- cesium lead iodide (space group R-3): HSE06 with spin-orbit coupling direct–fundamental bandgap difference ΔE_g in HSE06 with SOC 0.18 eV
- RbNa2AuS2 (space group C2/c): HSE06 with spin-orbit coupling direct–fundamental bandgap difference ΔE_g in HSE06 with SOC 0.08 eV